Calculated properties

HSE06 hybrid DFT run on orthorhombic Sr(N3)2 [Fddd] finished: volume = 15.2 Å^3/atom
r2SCAN meta-GGA run on cubic Mg6SnO8 [Fm-3m] finished: energy gain upon hole self-trapping = 0.508 eV, hole polaron level depth (ε_pol − E_VBM) = 1.69 eV
r2SCAN meta-GGA run on monoclinic Ba4CaZnSi8B4O28(010) surface [Cm] (remark: perhaps lowered by a distortion) finished: surface formation energy = 1.16 J m-2
r2SCAN meta-GGA run on monoclinic CaO2(10-1) surface [C2/c] finished: surface formation energy = 0.55 J m-2
r2SCAN meta-GGA run on orthorhombic Ca3Ga2O6 [Pmc21] finished: volume = 11.8 Å^3/atom
r2SCAN+rVV10 run on monoclinic Sr3MgSi2O8 [C2/c] finished: formation energy per atom = -3.32 eV atom⁻¹; vs expt.: Sr3MgSi2O8 (P21/c): formation enthalpy = -1058.9 kcal/mol (298 K)
r2SCAN meta-GGA run on cubic Dy2Ho2Ir3 [I213] finished: incompressibility = 107 GPa
r2SCAN+rVV10 run on hexagonal SrGa2(10-11) surface [P6/mmm] finished: surface formation energy = 0.96 J m-2
r2SCAN meta-GGA run on cubic Zn3Ru4O12 [Im-3], neutral O vacancy defect finished: change in net magnetic moment per vacancy = -2 Bohr magnetons
HSE06 hybrid DFT run on trigonal CoAs2O6 [P-31m] finished: computed band gap = 4.00 eV
r2SCAN+rVV10 run on monoclinic AlV3O9 [C2/c] finished: incompressibility = 49 GPa
r2SCAN meta-GGA run on tetragonal BaAuTl3 [I4mm] finished: formation energy per atom = -0.41 eV atom⁻¹
r2SCAN meta-GGA run on Co23B6 [Fm-3m], (110) surface finished: surface formation energy = 2.64 J m-2
r2SCAN+D4 run on ZrSeS [P3m1] finished: incompressibility = 32 GPa
r2SCAN meta-GGA run on cubic TaGe [P213] finished: shear modulus G = 99 GPa, E-modulus = 252 GPa
r2SCAN meta-GGA run on tetragonal Pd5SnP [P4/mmm] finished: computed band gap = 0.00 eV
r2SCAN meta-GGA run on cubic Ca3NCl3(310) surface [I4132] finished: surface formation energy = 0.38 J m-2
RPBE run on tetragonal Mn9Ga7(101) surface [P4mm] finished: RPBE ΔE_ads(*H) = -0.75 eV, ΔE_ads(OH) at the RPBE level = -0.67 eV, difference in adsorption energy (H minus OH) calculated with the RPBE functional = -0.08 eV
r2SCAN meta-GGA run on monoclinic Ta18CdGe11(110) surface [C2] finished: surface formation energy = 1.64 J m-2
r2SCAN meta-GGA run on tetragonal Ti6CN2(211) surface [P42/mnm] finished: surface formation energy = 2.75 J m-2
r2SCAN meta-GGA run on monoclinic Ba2(O2)F2 [C2/m] finished: mass per unit volume = 5.29 g/cm3, energy relative to competing phases = 18 meV atom⁻¹, crystal binding energy relative to isolated atoms = 5.04 eV atom⁻¹
r2SCAN meta-GGA run on rhombohedral Cu17Sn2 [R-3m] finished: mass per unit volume = 8.85 g/cm3, energy relative to competing phases = 103 meV atom⁻¹, crystal binding energy relative to isolated atoms = 3.72 eV atom⁻¹, electronic DOS g(EF) = 0.35 per eV per atom
r2SCAN+rVV10 run on trigonal ZrMo2O8(0001) surface [P-3m1] finished: E_vac − E_VBM = 9.16 eV
r2SCAN meta-GGA run on orthorhombic Mn5B6 [Cmmm] finished: mass per unit volume = 6.24 g/cm3, energy relative to competing phases = 17 meV atom⁻¹, crystal binding energy relative to isolated atoms = 5.26 eV atom⁻¹, electronic DOS g(EF) = 0.29 per eV per atom
r2SCAN+rVV10 run on monoclinic AgMnBr4(001) surface [P21/c] finished: E_vac − E_VBM = 6.41 eV
r2SCAN meta-GGA run on tetragonal Ca2PtN2 [I4/mmm] finished: formation energy per atom = -0.87 eV atom⁻¹
r2SCAN meta-GGA run on NaBa17Cr12S36 [C2], (010) surface finished: surface formation energy = 0.59 J m-2
HSE06+D3 run on NaInO2 [R-3m] finished: volume = 11.9 Å^3/atom
r2SCAN meta-GGA run on Fe8Al [R-3] finished: magnetic moment = 2.25 Bohr magnetons per atom
r2SCAN meta-GGA run on chalcopyrite CuGaTe2 finished: incompressibility = 55 GPa; vs expt.: bulk modulus = 44 GPa (chalcopyrite)
r2SCAN meta-GGA run on orthorhombic MnIr2 [Cmmm], no spin finished: formation energy per atom = 0.06 eV atom⁻¹
DFT (PBEsol) run on tetragonal Sr2Cu6P5 [I4/mmm] finished: incompressibility = 105 GPa